Q: What does HSE06 hybrid DFT give for B4PAs2Sb [R3m] (+0.5% biaxial strain in the (11-20) plane) (remark: without LO-TO splitting)?
A: The highest-frequency Γ mode without LO–TO splitting is 791 cm^-1.

Task: estimate the WC result for Zn3Si [Cmmm] (on the lattice of Cu3Si) (remark: doubtful).
Answer: avg. Fermi velocity v_F 13.31 10⁵ m/s

Q: What does r2SCAN0 give for Ga2AlP2Sb [I-4m2]?
A: The calculated minimum direct energy gap is 2.080 eV.

Q: What does PET-OMAD-S+D3(BJ) (machine-learned potential) give for BaMgHfSe4 [#125]?
A: The lowest zone-center optical phonon frequency (negative if imaginary) is 29.01 cm^-1.

Task: estimate the PET-MAD-S 1.6 (machine-learned potential) result for VMo3 [#71].
Answer: lowest zone-center optical phonon frequency (negative if imaginary) 166.3 cm^-1

Task: estimate the DFT (PBEsol) result for TaNb2Au3 [#123] (on the lattice of TaNb2Rh3).
Answer: ab-plane electron-phonon resistivity at 300 K 7.915 μΩ-cm, c-axis ρ_e-ph at 300 K 14.08 μΩ-cm, λ 0.368 and electron mean free path at 300 K 9.437 nm

Q: What does DFT-LDA give for ZrTiHf2O8 [#21] (remark: doubtful: it includes the strain energy of another functional's geometry)?
A: The ΔE_f is -3.76 eV atom⁻¹.

Q: What does DFT (PBEsol) give for ordered Sc0.625In0.375N [#166]?
A: The lowest zone-center optical phonon frequency (negative if imaginary) is 61.02 cm^-1, the ⟨ε_∞⟩ is 9.409, the average κ_L at 300 K is 10.28 W/(m K), the κ_ph ∥ c at 300 K is 8.165 W/(m K), the average lattice thermal conductivity of the isotopically pure crystal at 300 K is 10.29 W/(m K) and the polarization-averaged long-wavelength refractive index is 3.067.